Calculated properties

| Formula | Case | Theory | Energy relative to the unstrained structure [meV/atom] | Tension-positive uniaxial stress [GPa] |
|---|---|---|---|---|
| ZrGa2-type Al₂Ti | +1.2% uniaxial strain parallel to [100] | MEAM (force field) | 0.861 | 1.397 |